harmonic transition-state theory on r2SCAN+rVV10//rev-vdW-DF2 predicts that the CH3CCH* → CH3CC* + H* step on the Si-terminated RhSi(011) slab (MnP prototype, axes b < a < c) (remark: the same calculation in rev-vdW-DF2 missed its lab check on barriers) has a log10 of the forward rate constant in s⁻¹ (200 °C) of 1.9, a log10 of the forward rate constant in s⁻¹ (300 °C) of 3.9, a log10 of the forward rate constant in s⁻¹ (400 °C) of 5.3, a log10 of the backward rate constant in s⁻¹ (300 °C, per site at unit coverages) of 7.8 and a log10 of the reaction probability per collision from the gas (300 °C) of 0.0.